Calculated properties

According to SevenNet-0 (machine-learned potential), orthorhombic NbNi2 [Cmcm, #63] has a ΔHf of -0.23 eV/atom. At the HSE06+BSE level, monoclinic In2Ti2O7 [C2/m, #12] ((001)-plane biaxial strain: -3%, cell clamped out of plane) shows a binding energy Eb of the lowest-energy direct exciton of 0.723 eV, a photon energy of the first optically allowed exciton resonance of 4.368 eV and a refractive index at 589 nm including excitonic effects of 2.141. According to r²SCAN+D3(BJ), Li2SiS3 [Cmc21] (at 4 GPa) has an εs of 6.3. According to HSE, tetragonal KNaLiVSe4 [I-4, #82] has a volume of 27.7 Å^3/atom.